amorphous InGaZnO4 of low density (5.24 g/cm³), O atom (bonded to 1 In, 2 Ga and 1 Zn at 1.89 to 2.35 Å), defect-free, quenched sample 5
functional: LAK on r2SCAN geometries
remark: such values missed their lab check; a learned potential made the glass
¹⁷O quadrupolar coupling constant C_Q: -2.46 MHz